Calculated properties

- Au2AsP2 (C2/m): r2SCAN interband onset 0.32 eV, sunlight absorbed by an opaque piece 54 %, daylight through a 10 nm film 24 %, width of hyperbolic range 0.00 eV, mean interband ε2 from 800 to 2500 nm 6.6
- thallium monosulfide (TlS) (R-3m): r2SCAN+rVV10 interband onset 0.90 eV, sunlight absorbed by an opaque piece 59 %, daylight through a 10 nm film 44 %, width of hyperbolic range 0.00 eV, mean interband ε2 from 800 to 2500 nm 6.5
- CuBiBa2O6 (I4/mmm): r2SCAN interband onset 0.39 eV, sunlight absorbed by an opaque piece 62 %, daylight through a 10 nm film 61 %, width of hyperbolic range 0.00 eV, mean interband ε2 from 800 to 2500 nm 14